Compound	Symmetry	Functional	Remark	Result
Rh2Si	Pnma	rev-vdW-DF2	not checked against measurements	Gibbs free energy of formation at 200 °C (harmonic approximation) -0.699 eV/atom; Gibbs free energy of formation at 300 °C (harmonic approximation) -0.700 eV/atom; Gibbs free energy of formation at 400 °C (harmonic approximation) -0.702 eV/atom
Th2S3-type O₃Ti₂	-	r²SCAN+rVV10//rev-vdW-DF2	not checked against measurements	Gibbs energy of formation, harmonic approximation, 200 °C, O₂ pressure 1 bar, from solid Ti -2.945 eV/atom; Gibbs energy of formation, harmonic approximation, 300 °C, O₂ pressure 1 bar, from solid Ti -2.884 eV/atom; Gibbs energy of formation, harmonic approximation, 400 °C, O₂ pressure 1 bar, from solid Ti -2.824 eV/atom
Si₅V₆	Ibam	rev-vdW-DF2	not checked against measurements	Gibbs free energy of formation at 200 °C (harmonic approximation) -0.489 eV/atom; Gibbs free energy of formation at 300 °C (harmonic approximation) -0.484 eV/atom; Gibbs free energy of formation at 400 °C (harmonic approximation) -0.479 eV/atom
B2 AlRh	Pm-3m	r²SCAN+rVV10//rev-vdW-DF2	not checked against measurements	Gibbs free energy of formation at 200 °C (harmonic approximation) -1.133 eV/atom; Gibbs free energy of formation at 300 °C (harmonic approximation) -1.129 eV/atom; Gibbs free energy of formation at 400 °C (harmonic approximation) -1.125 eV/atom
δ-CW	-	r²SCAN+rVV10//rev-vdW-DF2	not checked against measurements	Gibbs free energy of formation at 200 °C (harmonic approximation) -0.212 eV/atom; Gibbs free energy of formation at 300 °C (harmonic approximation) -0.210 eV/atom; Gibbs free energy of formation at 400 °C (harmonic approximation) -0.208 eV/atom
Ti3P-type Nb₃Si	-	r²SCAN+rVV10//rev-vdW-DF2	not checked against measurements	Gibbs free energy of formation at 200 °C (harmonic approximation) -0.466 eV/atom; Gibbs free energy of formation at 300 °C (harmonic approximation) -0.461 eV/atom; Gibbs free energy of formation at 400 °C (harmonic approximation) -0.456 eV/atom
Hf3P2	Pnma	r²SCAN+rVV10//rev-vdW-DF2	not checked against measurements	formation free energy at 200 °C with harmonic phonons, referenced to solid Hf and black phosphorus -1.261 eV/atom; formation free energy at 300 °C with harmonic phonons, referenced to solid Hf and black phosphorus -1.256 eV/atom; formation free energy at 400 °C with harmonic phonons, referenced to solid Hf and black phosphorus -1.251 eV/atom
wurtzite CuH	-	rev-vdW-DF2	not checked against measurements	Gibbs energy of formation, harmonic approximation, 200 °C, H₂ pressure 1 bar, from solid Cu 0.276 eV/atom; Gibbs energy of formation, harmonic approximation, 300 °C, H₂ pressure 1 bar, from solid Cu 0.303 eV/atom; Gibbs energy of formation, harmonic approximation, 400 °C, H₂ pressure 1 bar, from solid Cu 0.330 eV/atom
Ru₄Si₃	Pnma	RPBE//rev-vdW-DF2	not checked against measurements	Gibbs free energy of formation at 200 °C (harmonic approximation) -0.525 eV/atom; Gibbs free energy of formation at 300 °C (harmonic approximation) -0.527 eV/atom; Gibbs free energy of formation at 400 °C (harmonic approximation) -0.529 eV/atom
P₂Zr	Pnma	r²SCAN+rVV10//rev-vdW-DF2	not checked against measurements	formation free energy at 200 °C with harmonic phonons, referenced to solid Zr and black phosphorus -1.099 eV/atom; formation free energy at 300 °C with harmonic phonons, referenced to solid Zr and black phosphorus -1.094 eV/atom; formation free energy at 400 °C with harmonic phonons, referenced to solid Zr and black phosphorus -1.089 eV/atom
I₄Zr	C2/c	optB88-vdW//rev-vdW-DF2	not checked against measurements; has imaginary modes	Gibbs energy of formation, harmonic approximation, 200 °C, I2 pressure 1 bar, from solid Zr -1.013 eV/atom; Gibbs energy of formation, harmonic approximation, 300 °C, I2 pressure 1 bar, from solid Zr -0.952 eV/atom; Gibbs energy of formation, harmonic approximation, 400 °C, I2 pressure 1 bar, from solid Zr -0.893 eV/atom
anti-rutile NTi₂	-	RPBE//rev-vdW-DF2	not checked against measurements	Gibbs energy of formation, harmonic approximation, 200 °C, N₂ pressure 1 bar, from solid Ti -1.012 eV/atom; Gibbs energy of formation, harmonic approximation, 300 °C, N₂ pressure 1 bar, from solid Ti -0.976 eV/atom; Gibbs energy of formation, harmonic approximation, 400 °C, N₂ pressure 1 bar, from solid Ti -0.940 eV/atom
Hf₃P	P4₂/n	optB88-vdW//rev-vdW-DF2	not checked against measurements	formation free energy at 200 °C with harmonic phonons, referenced to solid Hf and black phosphorus -0.760 eV/atom; formation free energy at 300 °C with harmonic phonons, referenced to solid Hf and black phosphorus -0.757 eV/atom; formation free energy at 400 °C with harmonic phonons, referenced to solid Hf and black phosphorus -0.753 eV/atom
rutile F₂Ni	P4₂/mnm	optB88-vdW//rev-vdW-DF2	not checked against measurements; open d shells are described poorly without a U	Gibbs energy of formation, harmonic approximation, 200 °C, F₂ pressure 1 bar, from solid Ni -1.617 eV/atom; Gibbs energy of formation, harmonic approximation, 300 °C, F₂ pressure 1 bar, from solid Ni -1.564 eV/atom; Gibbs energy of formation, harmonic approximation, 400 °C, F₂ pressure 1 bar, from solid Ni -1.511 eV/atom
fluorite-type H₂Nb	-	optB88-vdW//rev-vdW-DF2	not checked against measurements	Gibbs energy of formation, harmonic approximation, 200 °C, H₂ pressure 1 bar, from solid Nb 0.008 eV/atom; Gibbs energy of formation, harmonic approximation, 300 °C, H₂ pressure 1 bar, from solid Nb 0.057 eV/atom; Gibbs energy of formation, harmonic approximation, 400 °C, H₂ pressure 1 bar, from solid Nb 0.106 eV/atom
P₃V₄	Cmcm	rev-vdW-DF2	not checked against measurements	formation free energy at 200 °C with harmonic phonons, referenced to solid V and black phosphorus -0.830 eV/atom; formation free energy at 300 °C with harmonic phonons, referenced to solid V and black phosphorus -0.822 eV/atom; formation free energy at 400 °C with harmonic phonons, referenced to solid V and black phosphorus -0.814 eV/atom
Al₃Hf₄	P6/mmm	RPBE//rev-vdW-DF2	not checked against measurements	Gibbs free energy of formation at 200 °C (harmonic approximation) -0.367 eV/atom; Gibbs free energy of formation at 300 °C (harmonic approximation) -0.363 eV/atom; Gibbs free energy of formation at 400 °C (harmonic approximation) -0.358 eV/atom
O₅Ti₃	C2/m	optB88-vdW//rev-vdW-DF2	not checked against measurements	Gibbs energy of formation, harmonic approximation, 200 °C, O₂ pressure 1 bar, from solid Ti -2.931 eV/atom; Gibbs energy of formation, harmonic approximation, 300 °C, O₂ pressure 1 bar, from solid Ti -2.872 eV/atom; Gibbs energy of formation, harmonic approximation, 400 °C, O₂ pressure 1 bar, from solid Ti -2.813 eV/atom
ε-HfH2	I4/mmm	rev-vdW-DF2	not checked against measurements	Gibbs energy of formation, harmonic approximation, 200 °C, H₂ pressure 1 bar, from solid Hf -0.247 eV/atom; Gibbs energy of formation, harmonic approximation, 300 °C, H₂ pressure 1 bar, from solid Hf -0.198 eV/atom; Gibbs energy of formation, harmonic approximation, 400 °C, H₂ pressure 1 bar, from solid Hf -0.148 eV/atom
Rh2Zn11	I-43m	r²SCAN+rVV10//rev-vdW-DF2	not checked against measurements	Gibbs free energy of formation at 200 °C (harmonic approximation) -0.261 eV/atom; Gibbs free energy of formation at 300 °C (harmonic approximation) -0.258 eV/atom; Gibbs free energy of formation at 400 °C (harmonic approximation) -0.256 eV/atom
D022 Al3Ta	I4/mmm	rev-vdW-DF2	not checked against measurements	Gibbs free energy of formation at 200 °C (harmonic approximation) -0.278 eV/atom; Gibbs free energy of formation at 300 °C (harmonic approximation) -0.271 eV/atom; Gibbs free energy of formation at 400 °C (harmonic approximation) -0.263 eV/atom
Cu5Zn8	I-43m	rev-vdW-DF2	not checked against measurements	Gibbs free energy of formation at 200 °C (harmonic approximation) -0.098 eV/atom; Gibbs free energy of formation at 300 °C (harmonic approximation) -0.096 eV/atom; Gibbs free energy of formation at 400 °C (harmonic approximation) -0.095 eV/atom
rhombohedral Al₄C₃	-	RPBE//rev-vdW-DF2	not checked against measurements	Gibbs free energy of formation at 200 °C (harmonic approximation) -0.069 eV/atom; Gibbs free energy of formation at 300 °C (harmonic approximation) -0.064 eV/atom; Gibbs free energy of formation at 400 °C (harmonic approximation) -0.059 eV/atom
Pt2Al	Pnma	RPBE//rev-vdW-DF2	not checked against measurements	Gibbs free energy of formation at 200 °C (harmonic approximation) -0.837 eV/atom; Gibbs free energy of formation at 300 °C (harmonic approximation) -0.836 eV/atom; Gibbs free energy of formation at 400 °C (harmonic approximation) -0.835 eV/atom